| Formula | Symmetry | System | Method | Remark | Net magnetic moment [μB per atom] | observed |
|---|---|---|---|---|---|---|
| Pt5NiP | P4/mmm | - | DFT (LDA) | - | 0.00 | - |
| L12 PtNi3 | Pm-3m | ferromagnetic configuration | vdW-DF-cx | - | 0.58 | PtNi3 (Cu3Au type (L1_2), ordered, Pm-3m): saturation moment per atom = 0.38 μB (annealed, ordered; extrapolated to 0 K) |
| PuIn3 | P4/mmm | biaxially strained by +2.4% in the (001) plane | DFT-PBEsol | not the ground state | 0.00 | - |
| TaTi2O6 | P312 | - | HLE17 | - | 0.11 | - |
| Fe2Ni9Pb | P4/mmm | - | DFT-HSE06 | - | 1.13 | - |
| Mn2Ga2Si | P-3m1 | - | DFT (LDA) | - | 0.58 | - |
| AlB2-type CrB2 | - | (0001) biaxial strain, ε∥ = +2%, ε⊥ = 0 | DFT-HSE06 | - | 0.79 | - |
| cubic Laves phase PuPt2 | - | - | WC | - | 1.72 | - |